DFT results

1. BaSr3Ca4 [Pmn21]: r2SCAN nearest neighbours (Sr–Ca) 4.05 Å, nearest neighbours (Ca–Ca) 4.07 Å, nearest neighbours (Ba–Ca) 4.08 Å
2. Al5La [P6/mmm, #191]: r2SCAN nearest neighbours (Al–Al) 2.71 Å, nearest neighbours (La–Al) 3.26 Å
3. LaSnBi3 [Pbcm]: r²SCAN+rVV10 nearest neighbours (Bi–Bi) 3.21 Å, nearest neighbours (Sn–Bi) 3.28 Å, nearest neighbours (La–Bi) 3.30 Å
4. ZnIrFe [Cmcm, #63]: r2SCAN nearest neighbours (Fe–Ir) 2.58 Å, nearest neighbours (Zn–Zn) 2.62 Å